Computed values

Compound & Space group & Theory & Result \\
\hline
Cu$_2$Ge$_2$Th(103) & I4/mmm & r²SCAN & H$_2$O adsorption energy (r2SCAN) -0.82 eV; NH$_3$ adsorption energy (r2SCAN) -1.05 eV; ΔE$_{ad}$(H$_2$O) − ΔE$_{ad}$(NH$_3$) from DFT with r²SCAN 0.229 eV \\
MgS$_3$Zn$_2$ & Cc & r²SCAN & electronic part of the relative permittivity at the r²SCAN level 4.80 \\
Bi$_3$Sc$_4$Te & P6$_3$/mmc & r2SCAN+rVV10 & B$_0$ 67 GPa \\
OSiZr$_3$(010) & Cmcm & r²SCAN & surface energy γ 1.6 J/m^2 \\